Calculations on AlN (space group No. 194) with HSE06 yield a calculated energy gap of 6.33 eV. When AlN (phase not stated) is measured, the band gap is 6.2 eV (298 K, second group's measurement, ±0.1 eV, optical absorption).
Calculations on Lu$_5$Ge$_3$ (space group No. 193) with r2SCAN, from the Fermi surface yield a mean plasma energy ħω_p of 2.01 eV.
With r2SCAN, we obtain for HgGe$_6$Si$_{12}$N$_{24}$ (space group No. 174) a theoretical density of 4.65 g cm⁻³ and an atomisation energy per atom of 5.32 eV atom⁻¹.
With r2SCAN, we obtain for Tl$_2$HgS$_2$ (space group No. 12) a net magnetization of 0.00 μB per atom.